Calculations on CaO4Se in Cmcm, no. 63 with DFT-r2SCAN yield a distance to the next valence band of 0.00 eV. With r2SCAN+rVV10, we obtain for BrI5Na6 in C2/m, no. 12 an electrons per atom (filled shells, I 5p) of 5.7, a band centre from the valence band top (filled shells, I 5p) of -0.98 eV, an electrons per atom (filled shells, Br 4p) of 5.7 and a band centre from the valence band top (filled shells, Br 4p) of -1.63 eV.